Calculated properties

crystal, symmetry, case, functional, remark, result
ZrTa₂C₃(101̄0) slab, "P3̄m1, #164", 8.3 Å thick, PBEsol, -, mean distance to the closest neighbouring atom 2.087 Å; distance between the top and bottom atomic planes of the slab 7.035 Å; separation of the closest pair of atoms 1.994 Å
CeHfN₂(110) slab, "P4/mmm, #123", 9.5 Å thick, PBE, doubtful: it includes the strain energy of another functional's geometry, surface energy 0.76 J/m2